DFT results

At the r2SCAN meta-GGA level, Ca$_3$Au$_2$ (R$\bar{3}$) shows a reflectance at a wavelength of 450 nm of 66 %, a reflectance at a wavelength of 550 nm of 71 %, a reflectance at a wavelength of 633 nm of 71 % and a reflectance at a wavelength of 650 nm of 71 %.